Computed values

zinc-blende CdSe in F-43m | r2SCAN+rVV10 | magnetic moment: 0.0 μ_B/atom
LuVO3 in Pnma, no. 62 | r2SCAN+U | magnetic moment: 0.4 μ_B/atom
Au (gold) in Pm-3n, no. 223 | r2SCAN | magnetic moment: 0.0 μ_B/atom
Li2TiSiO5 (lithium titanosilicate) in Pnma, no. 62 | PBE0 | magnetic moment: 0.0 μ_B/atom